Calculated properties

Mg₆Sb₃As (#166) was studied in PET-OMat-S (machine-learned potential), where its bulk modulus equals 39 GPa.
the Ge₃Si(010) surface (#44) (13.1 Å thick hydrogen-passivated film) was studied in r2SCAN+D3(BJ), where its electron affinity equals 3.6 eV.